Within GW (G0W0@LDA), NaFeN [No. 186] (-0.5% biaxial strain in the (10-10) plane) is found to have a computed E_gap of 0.51 eV. CsKCl2 [No. 166] was studied in PBE0@PBE, where its computed E_gap equals 7.11 eV. In2Al2N3As [Pm] (+3.38% shear strain between [100] and [010]) was studied in r²SCAN, where its computed E_gap equals 0.00 eV. Within mBJ, In2GaAlO6 [No. 8] (+2% biaxial strain in the (001) plane) is found to have a computed E_gap of 3.34 eV.